{"formula": "Cs₂ThI₃Cl₃", "sg": "Pmn2₁", "xc": "HSE06 hybrid DFT", "computed band gap [eV]": 4.7}
{"formula": "Ag₂BaSnSe₄", "sg": "I222", "xc": "r2SCAN+rVV10", "bulk modulus [GPa]": 37}
{"formula": "Ca₃Cr₂Si₃O₁₂", "sg": "Ia3̄d", "xc": "r2SCAN+U", "bulk modulus [GPa]": 161, "measured": "bulk modulus 162 GPa (uvarovite, powder, isothermal, static compression)"}
{"formula": "VWB₃", "sg": "Cmcm", "xc": "DFT (PBE)", "density [g/cm³]": 9.91, "cohesive energy [eV/atom]": 7.09, "states at Fermi level [per eV per atom]": 0.40}
{"formula": "PbLu₂Se₄", "sg": "Cmc2₁", "xc": "PBEsol, Reuss's bound at 300 K", "Reuss bulk modulus at 300 K by PBEsol [GPa]": 51.6}
{"formula": "lithium vanadium diphosphate", "sg": "P2₁", "xc": "r2SCAN+U", "density [g/cm³]": 2.96, "energy above competing phases [meV/atom]": -24}
{"formula": "Ba2IrO5", "sg": "P4/mmm", "xc": "r2SCAN+rVV10", "net moment [μB/atom]": 0.0}
{"formula": "zirconium(IV) oxide", "sg": "I4/mmm", "xc": "HSE06 hybrid DFT", "computed band gap [eV]": 5.9, "measured": "ZrO2 (phase not stated): band gap 5.8 eV"}
{"formula": "LuRh₂B₂", "sg": "Fddd", "xc": "DFT (PBE)", "density [g/cm³]": 9.45, "energy above competing phases [meV/atom]": 104, "cohesive energy [eV/atom]": 6.25, "states at Fermi level [per eV per atom]": 0.39}
{"formula": "BaAlSn", "sg": "P6̄m2", "xc": "r2SCAN+rVV10", "energy of formation [eV/atom]": -0.6}
{"formula": "LuHfN", "sg": "P3m1", "xc": "r2SCAN meta-GGA", "net moment [μB/atom]": 0.1}
{"formula": "lithium orthoantimonate", "sg": "C2/c", "xc": "r2SCAN meta-GGA", "density [g/cm³]": 4.50, "energy above competing phases [meV/atom]": 19, "cohesive energy [eV/atom]": 4.33}